DFT results

formula & symmetry & case & theory & result \\
\hline
Y5ZrRh6 & Immm & - & r2SCAN & color coordinate L* 71; a* (CIELAB colour) 5; CIELAB yellow-blue coordinate b* 12; C* value in CIELAB color space 12 \\
tetragonal Gd2Sc2Si2C & No. 139 & - & HSE06 & theoretical band gap E_g 0.00 eV \\
δ1-molybdenum mononitride & - & - & r2SCAN & real relative permittivity (n² − k²) at 633 nm -6.2; ε_2 at 633 nm 5.2 \\
LaY2Sn & Cmcm & - & r2SCAN & N(E_F) with SOC 0.80 per eV per atom \\
triclinic C16H20N2O8 & No. 2 & - & r2SCAN+rVV10 & conduction-band effective mass 3.30 m0 \\
rhombohedral sodium iridium fluoride NaIrF6 & No. 148 & - & r2SCAN & volume per atom 14.5 Å³ per atom \\
Y2Co2Ge2C & C2/m & - & r2SCAN & average partial charge on yttrium by Bader partitioning 1.72 e; average partial charge on cobalt by Bader partitioning -0.14 e; average partial charge on germanium by Bader partitioning -0.88 e; average partial charge on carbon by Bader partitioning -1.39 e \\
monoclinic cesium indium titanium bromide CsIn2TiBr6 & No. 8 & - & r2SCAN+U+rVV10 & volume per atom 33.0 Å³ per atom \\
rhombohedral Sr3Sc(BO3)3 & No. 148 & - & r2SCAN & Pugh's ratio B/G 1.82; speed of sound (longitudinal) 6.08 km s⁻¹; transverse sound velocity 3.42 km s⁻¹; mean sound speed 3.81 km s⁻¹; Debye temperature 493 K; lower limit of lattice thermal conductivity 1.4 W m⁻¹ K⁻¹ \\
monoclinic NiH3IO6·6H2O & No. 7 & - & r2SCAN+rVV10 & 3d-projected electron count per Ni site in the occupied bands 8.2; Ni 3d-band center vs. VBM (occupied states) -1.08 eV; 1s-projected electron count per H site in the occupied bands 0.3; H 1s-band center vs. VBM (occupied states) -7.68 eV; 5p-projected electron count per I site in the occupied bands 1.5; I 5p-band center vs. VBM (occupied states) -7.35 eV \\
tetragonal NpOsPN & No. 129 & - & r2SCAN & unscreened plasma frequency 2.70 eV; √⟨v_F²⟩ 2.81 ×10⁵ m/s; ρ_0λ product 21.7 ×10⁻¹⁶ Ω m²; lowest plasma frequency ω_p 1.71 eV; maximum plasma frequency 3.08 eV; product of resistivity and electron mean free path along the most favourable axis 18.3 ×10⁻¹⁶ Ω m² \\
orthorhombic calcium nickel germanide Ca2Ni2Ge3 & No. 63 & - & r2SCAN & unscreened Drude plasma energy 2.78 eV; minimum Drude plasma frequency over polarization directions 2.15 eV; lowest plasmon frequency 15.22 eV; α_s (opaque sample) 51 %; visible light transmittance of a 10 nm film 35 %; width of the hyperbolic region 0.00 eV \\
triclinic Ca2MnSbO6 & No. 2 & recoil-free γ-ray resonance absorption by antimony-121 & r2SCAN & ⟨δ⟩ relative to InSb 7.93 mm/s \\
La2Pt3SnSi4 & P-4m2 & - & r2SCAN & Im ε_inter at ħω = 3 eV 15; Im ε_inter at ħω = 5 eV 8.8 \\
tetragonal tantalum ruthenium zinc boride Ta2Ru5ZnB2 & No. 127 & - & r2SCAN & volume per atom 12.7 Å³ per atom \\
trigonal Nb3SeI6Br & No. 156 & - & r2SCAN+rVV10 & V_zz(Nb) -7.68 ×10²¹ V/m²; asymmetry parameter of the electric field gradient at Nb 0.00; unsigned quadrupole coupling constant (QCC) of Nb 59.4 MHz; Nb NQR frequency ν_NQR (highest line) 9.90 MHz; V_zz(Se) -3.02 ×10²¹ V/m²; asymmetry parameter of the electric field gradient at Se 0.00 \\
tetragonal FeNi2 intermetallic & No. 139 & - & r2SCAN & elastic tensor component C11 361 GPa; elastic tensor component C12 84.6 GPa; elastic tensor component C13 162 GPa; elastic tensor component C33 297 GPa; elastic tensor component C44 127 GPa; elastic tensor component C66 41.1 GPa \\
monoclinic zirconium nickel silicide Zr2NiSi2 & No. 12 & - & r2SCAN & abs. cross section per particle volume (small sphere in water, 400–700 nm) 14 μm²/μm³; abs. cross section per particle volume (small sphere in water, 700–1350 nm) 5.0 μm²/μm³ \\
rhombohedral ordered K1.5Li1.5As & No. 166 & - & r2SCAN+rVV10 & mean atoms-in-molecules (AIM) basin volume for K 24.6 Å³; mean atoms-in-molecules (AIM) basin volume for Li 4.7 Å³; mean atoms-in-molecules (AIM) basin volume for As 67.5 Å³ \\
hexagonal scandium niobium selenide ScNb3Se6 & No. 193 & - & r2SCAN & shortest Nb–Se distance 2.61 Å; shortest Sc–Se distance 2.67 Å \\
orthorhombic Rb2GeP2 & No. 72 & - & r2SCAN with spin–orbit coupling & VB spin splitting 0.00 meV; α (VB spin splitting) 0.00 eV Å; SOC-induced conduction-band spin splitting 0.00 meV; k-linear conduction-band spin-splitting coefficient 0.00 eV Å \\
Sr3Ga3TaSi2O14 & P321 & - & r2SCAN shifted to the HSE06 gap & direct-transition absorption onset at α = 1 × 10⁴ cm⁻¹ 5.92 eV; theoretical E_onset − E_g 0.10 eV; direct-transition absorption onset at α = 10 × 10⁴ cm⁻¹ 6.10 eV; coefficient of direct absorption for 589 nm light 0.00 per μm; ideal solar conversion efficiency of a 0.5 micron thick PV cell without phonon-assisted absorption 0.0 % \\
monoclinic Y2SiS5 & No. 14 & - & r2SCAN & hull distance 34 meV/atom; cohesive energy of the solid 5.22 eV/atom; crystallographic density D_x 3.60 g/cc \\
triclinic Cr(PO4)F & No. 2 & - & r2SCAN+U & 2p-projected electron count per F site in the occupied bands 5.6; F 2p-band center vs. VBM (occupied states) -4.06 eV \\